Calculated properties

GeSiO4 in P-42_1m | r²SCAN | ρ: 5.35 g/cm³ | energy relative to competing phases: 91 meV per atom | E_coh: 5.65 eV per atom
ZrCu3 in Cmcm, no spin | r²SCAN | ρ: 8.09 g/cm³ | E_coh: 4.44 eV per atom | N(E_F): 0.58 per eV per atom
BaNi2Al in C2/m | r²SCAN | ρ: 4.64 g/cm³ | energy relative to competing phases: 55 meV per atom | E_coh: 4.06 eV per atom | N(E_F): 0.47 per eV per atom
W3SiN6 in P31m | r²SCAN | ρ: 10.25 g/cm³ | energy relative to competing phases: 16 meV per atom | E_coh: 6.45 eV per atom | N(E_F): 0.01 per eV per atom
Hf3Ni3Bi4 in I-43d | r²SCAN | ρ: 12.95 g/cm³ | energy relative to competing phases: 118 meV per atom | E_coh: 4.47 eV per atom
ScRu3Ge in P2/m | r²SCAN | ρ: 9.20 g/cm³ | energy relative to competing phases: 76 meV per atom | E_coh: 5.79 eV per atom | N(E_F): 0.69 per eV per atom
Mg2Zn2SiN4 in Pbca | r²SCAN | ρ: 3.98 g/cm³ | energy relative to competing phases: 126 meV per atom | E_coh: 4.03 eV per atom
Sc2Ag3Ge3 in Amm2 | r²SCAN | ρ: 7.20 g/cm³ | energy relative to competing phases: 70 meV per atom | E_coh: 3.92 eV per atom | N(E_F): 0.42 per eV per atom
TiTcO4 in P21212 | r2SCAN+U | ρ: 5.48 g/cm³ | energy relative to competing phases: 23 meV per atom
Sc4N in R-3m | r²SCAN | ρ: 3.31 g/cm³ | energy relative to competing phases: 37 meV per atom | E_coh: 5.02 eV per atom | N(E_F): 0.67 per eV per atom
CuOs2O6 in Immm | r2SCAN+U | ρ: 8.96 g/cm³ | energy relative to competing phases: 23 meV per atom
Ba2NiGe2P5 in C2/m | r²SCAN | ρ: 4.45 g/cm³ | energy relative to competing phases: 148 meV per atom | E_coh: 3.92 eV per atom | N(E_F): 0.17 per eV per atom
Ta2NiO4Se2 in P-1 | r2SCAN+rVV10 | ρ: 7.55 g/cm³ | energy relative to competing phases: 148 meV per atom | E_coh: 6.30 eV per atom
KBa7Ni8O24 in P-6m2 | r²SCAN | ρ: 5.82 g/cm³ | energy relative to competing phases: 20 meV per atom | E_coh: 4.85 eV per atom | N(E_F): 0.33 per eV per atom
ZrSnGe in I4_1/amd | r²SCAN | ρ: 7.59 g/cm³ | energy relative to competing phases: 99 meV per atom | E_coh: 4.76 eV per atom | N(E_F): 0.25 per eV per atom
HfGe3 in I4/mmm | r²SCAN | ρ: 9.10 g/cm³ | energy relative to competing phases: 304 meV per atom | E_coh: 4.56 eV per atom | N(E_F): 0.47 per eV per atom
Cr3Si4O12 in P21 | r2SCAN+U+rVV10 | ρ: 3.73 g/cm³ | energy relative to competing phases: 56 meV per atom
TiV5Ga2 in P-4m2 | r²SCAN | ρ: 6.36 g/cm³ | energy relative to competing phases: 44 meV per atom | E_coh: 4.47 eV per atom | N(E_F): 0.91 per eV per atom
FePd2Al3 in P-3m1 | LDA | ρ: 7.54 g/cm³ | energy relative to competing phases: 95 meV per atom | N(E_F): 0.54 per eV per atom
Nb2VS4 in Pbcm | r2SCAN+rVV10 | ρ: 5.08 g/cm³ | energy relative to competing phases: -8 meV per atom | E_coh: 5.79 eV per atom
LiTi3CN3 in Pm-3m | r²SCAN | ρ: 4.57 g/cm³ | energy relative to competing phases: 137 meV per atom | E_coh: 6.08 eV per atom | N(E_F): 0.16 per eV per atom
Mn6PbSn in P-6m2 | r²SCAN | ρ: 7.81 g/cm³ | energy relative to competing phases: 84 meV per atom | E_coh: 3.13 eV per atom | N(E_F): 0.65 per eV per atom
HfP2Se7 in C2/c | r2SCAN+rVV10 | ρ: 4.68 g/cm³ | energy relative to competing phases: 26 meV per atom | E_coh: 3.76 eV per atom
YPd3Bi3 in P3m1 | r2SCAN+rVV10 | ρ: 10.51 g/cm³ | energy relative to competing phases: 68 meV per atom | E_coh: 4.18 eV per atom | N(E_F): 0.33 per eV per atom